{"formula": "Ca9Ir", "sg": "P-3m1", "case": "element: Ir", "xc": "r2SCAN", "E_surf for the lowest-energy termination of the most easily formed face [J m⁻²]": 0.39, "WF of the most easily formed facet in its most stable termination [eV]": 2.97, "top-view Ir coverage of the most stable facet [%]": 0.00}
{"formula": "CaLaAlTiO6", "sg": "Pc", "xc": "r2SCAN", "magnetic moment [μ_B/atom]": 0.00}
{"formula": "LaMn3Ti4O12", "sg": "Im-3", "xc": "r2SCAN", "volume per atom [Å^3/atom]": 10.8}
{"formula": "SnO", "sg": "Pca21", "xc": "r2SCAN", "remark": "with spin-orbit coupling", "signed distance to the hull of all other phases (positive above) [meV per atom]": 51}
{"formula": "TiAsTe4", "sg": "Cm", "xc": "r2SCAN+D4", "volume per atom [Å^3/atom]": 27.9}
{"formula": "Mg2MoO5", "sg": "C2/m", "xc": "r2SCAN", "volume per atom [Å^3/atom]": 14.0}
{"formula": "BaSc6In7Te14", "sg": "R-3", "xc": "r2SCAN+rVV10", "elastic shear modulus [GPa]": 22, "E [GPa]": 55}
{"formula": "(0001) ordered MoSe1.5S0.5 surface", "sg": "R3m", "xc": "r2SCAN", "surface energy σ [J m⁻²]": 0.04}